DFT results

1. Y2CrN (space group R-3m): HSE density of electronic states g(E) within roughly 0.2 eV on either side of the Fermi level 0.311 states/eV per atom, spin polarisation near the Fermi level 15.03 %, shear modulus (VRH average) 41.53 GPa, Hill-averaged Young's modulus 103.0 GPa, single-crystal elastic constant C11 164.5 GPa, single-crystal elastic constant C12 44.12 GPa
2. tetragonal Cu₂InSiSr₂ (space group P4mm), at the lattice parameters of Sr₂Ir₂InSi: vdW-DF2 density of electronic states g(E) within roughly 0.2 eV on either side of the Fermi level 0.613 states/eV per atom
3. trigonal SSe₃TiZr (space group P3m1), at the lattice parameters of TiPtSSe₃: BEEF-vdW (remark: doubtful: it relaxed to a cell whose proportions differ from the given one's by over 8%) density of electronic states g(E) within roughly 0.2 eV on either side of the Fermi level 0.167 states/eV per atom
4. rhombohedral Au₂CdSr (space group R3̄m): SOGGA11 density of electronic states g(E) within roughly 0.2 eV on either side of the Fermi level 0.429 states/eV per atom, mean magnitude of the group velocity on the Fermi surface 8.241 10⁵ m/s
5. tetragonal BaO₆Sb₂ (space group P4/mmm): vdW-DF-C09 density of electronic states g(E) within roughly 0.2 eV on either side of the Fermi level 0.336 states/eV per atom
6. Co4Ni (space group Immm), +1.2% biaxial strain in the (100) plane: MS0 density of electronic states g(E) within roughly 0.2 eV on either side of the Fermi level 0.633 states/eV per atom, spin polarisation near the Fermi level -51.78 %, maximum local spin moment 1.772 μB
7. hexagonal AsGdNi (space group P6₃/mmc), at the lattice parameters of LaNiAs: GGA-PBEsol density of electronic states g(E) within roughly 0.2 eV on either side of the Fermi level 0.470 states/eV per atom, spin polarisation near the Fermi level 21.61 %, maximum local spin moment 6.988 μB
8. trigonal As₂C₂Nb₃Ta (space group P3m1): r²SCAN density of electronic states g(E) within roughly 0.2 eV on either side of the Fermi level 0.323 states/eV per atom
9. rhombohedral InSbTe₃ (space group R3m): optB88-vdW density of electronic states g(E) within roughly 0.2 eV on either side of the Fermi level 0.123 states/eV per atom
10. MnAg2AuS4 (space group I-42m), +0.5% biaxial strain in the (001) plane: LDA density of electronic states g(E) within roughly 0.2 eV on either side of the Fermi level 0.463 states/eV per atom, spin polarisation near the Fermi level 63.23 %, maximum local spin moment 2.246 μB
11. trigonal Ga₂Ir₂MgY (space group P3̄m1), +1% (0001) biaxial strain: BLYP density of electronic states g(E) within roughly 0.2 eV on either side of the Fermi level 0.303 states/eV per atom
12. monoclinic C₄Ca₃Co (space group C2/m), +0.5% (100) biaxial strain: HSE density of electronic states g(E) within roughly 0.2 eV on either side of the Fermi level 0.207 states/eV per atom
13. cubic GaMn (space group Pm3̄m): r²SCAN+rVV10 density of electronic states g(E) within roughly 0.2 eV on either side of the Fermi level 0.545 states/eV per atom, mean magnitude of the group velocity on the Fermi surface 4.921 10⁵ m/s, spin polarisation near the Fermi level -56.50 %, maximum local spin moment 3.488 μB
14. tetragonal CuGaNi₂ (space group I4̄m2): BEEF-vdW density of electronic states g(E) within roughly 0.2 eV on either side of the Fermi level 0.575 states/eV per atom, mean magnitude of the group velocity on the Fermi surface 4.674 10⁵ m/s, intraband plasma frequency ωp (isotropic average) 5.501 eV, ωp (basal plane) 5.010 eV, c-axis Drude plasma frequency 6.370 eV, ρ0λ averaged over transport directions 8.649 10⁻¹⁶ Ω m²
15. trigonal Se₄Te₂Ti₃ (space group P3m1): HSE06+D3(BJ) density of electronic states g(E) within roughly 0.2 eV on either side of the Fermi level 0.234 states/eV per atom
16. orthorhombic Ca₂NiRhZn (space group Imm2), under an applied pressure of 6 GPa: LDA density of electronic states g(E) within roughly 0.2 eV on either side of the Fermi level 0.422 states/eV per atom
17. Ta2Mo3 (space group Fmmm): GGA-PBEsol density of electronic states g(E) within roughly 0.2 eV on either side of the Fermi level 0.557 states/eV per atom, shear modulus (VRH average) 98.00 GPa, Hill-averaged Young's modulus 260.0 GPa, Poisson's ratio (Hill) 0.326, longitudinal sound speed in the polycrystalline material 5.338 km s⁻¹, transverse sound velocity vt of the polycrystalline aggregate 2.710 km s⁻¹
18. tetragonal GaInTi₂ (space group P4/mmm): MS2 density of electronic states g(E) within roughly 0.2 eV on either side of the Fermi level 0.683 states/eV per atom, mean magnitude of the group velocity on the Fermi surface 3.513 10⁵ m/s
19. trigonal Co₂CuNi₃ (space group P3̄m1): GGA-PBEsol density of electronic states g(E) within roughly 0.2 eV on either side of the Fermi level 1.423 states/eV per atom, spin polarisation near the Fermi level -78.22 %, maximum local spin moment 1.722 μB
20. orthorhombic Ir₅Ru (space group Cmmm), +1% (001) biaxial strain: r²SCAN+SOC density of electronic states g(E) within roughly 0.2 eV on either side of the Fermi level 0.868 states/eV per atom
21. trigonal BaSi₂, -0.75% (101̄0) biaxial strain: HSE density of electronic states g(E) within roughly 0.2 eV on either side of the Fermi level 0.211 states/eV per atom, mean magnitude of the group velocity on the Fermi surface 6.105 10⁵ m/s, ΔE vs. the undeformed cell 1.068 meV atom⁻¹, mean biaxial stress (tension positive) -0.882 GPa
22. CrB-type SiY, under uniaxial strain of -4.5% in the [010] direction: HSE density of electronic states g(E) within roughly 0.2 eV on either side of the Fermi level 0.410 states/eV per atom, mean magnitude of the group velocity on the Fermi surface 5.506 10⁵ m/s, ΔE vs. the undeformed cell 30.33 meV atom⁻¹, axial stress under uniaxial loading (tensile positive) -10.52 GPa
23. hexagonal OSZr₂ (space group P6₃/mmc): r²SCAN density of electronic states g(E) within roughly 0.2 eV on either side of the Fermi level 0.353 states/eV per atom
24. Rh7Ga (space group Fm-3m), +0.8% uniaxial strain along [001]: GGA-PBEsol density of electronic states g(E) within roughly 0.2 eV on either side of the Fermi level 1.031 states/eV per atom, ΔE vs. the undeformed cell 0.742 meV atom⁻¹, axial stress under uniaxial loading (tensile positive) 2.142 GPa